Compound, Space group, Theory, Remark, Result
AgCaSbTe₃, P2₁/m, r2SCAN+rVV10, -, B_0 38 GPa
Ni2TiGe, P63/mmc, r²SCAN, -, formation enthalpy -0.55 eV per atom
palladium indium silicide Pd₅InSi, P4/mmm, r²SCAN, -, reflectivity at 450 nm 58 %; reflectivity at 550 nm 63 %; reflectivity at 633 nm 64 %; reflectivity at 650 nm 63 %
Y-Bi compound YBi₃, Pmm2, r2SCAN+rVV10, -, formation enthalpy -0.49 eV per atom
lanthanum rhodium palladium antimonide La₂RhPd₄Sb₃, P4̄m2, r²SCAN, -, imaginary dielectric function ε_2 (interband only) at 0.5 eV 53; imaginary dielectric function ε_2 (interband only) at 0.75 eV 39; imaginary dielectric function ε_2 (interband only) at 1 eV 30; imaginary dielectric function ε_2 (interband only) at 1.25 eV 21; imaginary dielectric function ε_2 (interband only) at 1.5 eV 19; imaginary dielectric function ε_2 (interband only) at 2 eV 12
Sc-Mn-Ni compound Sc₂Mn₃Ni, C2/m, r²SCAN, "metallic, and in good metals electrons carry most of the heat", B/G ratio 1.47; speed of longitudinal sound waves 5.14 km/s; transverse sound velocity 3.07 km/s; average speed of sound 3.39 km/s; Debye temperature T_D 401 K; lower limit of lattice thermal conductivity 0.99 W/mK
Ir-Sn compound Ir₃Sn₄, R3̄m, r²SCAN, -, atomic volume 20.3 Å³/atom
Cr₂MgO₁₀P₂, P1, r2SCAN+U, -, formation enthalpy -2.42 eV per atom
AsBaO₆Te, P312, r²SCAN, -, volume magnetization μ_0M 0.057 T; spin polarization at the Fermi level 58 %
MgAu2Zn5, Immm, r²SCAN, -, D(E_F) 0.28 per eV per atom
LaMg6Sn2, P4/mmm, r²SCAN, -, CIE 1976 lightness 86; CIELAB red-green coordinate a* 0.00; color parameter b* 0.00; chroma C* 0.00
Co-Cu compound Co₈Cu, I4/mmm, r²SCAN, -, d_NN(Co–Co) 2.45 Å; Co–Cu nearest-neighbor distance 2.49 Å